First-principles data

Si(111), with one H on each top Si atom, surface Si atom (bonded to H and 2 Si, and to O of the adsorbate; 0.3 Å above the adsorbate-free surface's top heavy atom) beside reacted MoO2Cl2 (split into Cl2MoO (on H and Si) and O (on Si)), coverage 0.87 per nm² by r2SCAN+rVV10 (remark: other products may be lower) -> interatomic distance between bonded Si and H atoms 1.48 angstrom, bonded Si–Si distance 2.32 angstrom, Si–O bond length to the adsorbate 1.68 angstrom